{"compound": "Hf3Zn4Al2", "space_group": "C2/m", "method": "DFT-r2SCAN", "formation energy per atom [eV/atom]": -0.38}
{"compound": "Sr2CuNSe", "space_group": "P4/mmm", "method": "DFT-HSE06", "calculated energy gap [eV]": 0.98}
{"compound": "Cs2Li2PbBr6", "space_group": "C2/m", "method": "r2SCAN+rVV10", "electron effective mass along a direction 9° from the reciprocal axis c* [m₀]": 0.52, "conduction-band effective mass along b [m₀]": 0.73, "effective mass m_n* for electrons 9° away from the a axis [m₀]": 1.4}
{"compound": "Tl2CuPu3O12", "space_group": "C2/m", "method": "r2SCAN shifted to the HSE06 gap", "n (λ = 589 nm, E nearly ⊥ ab)": 2.48, "n (E ∥ b, λ = 589 nm)": 2.53, "refractive index n at 10° from [100] (λ = 589 nm)": 2.77}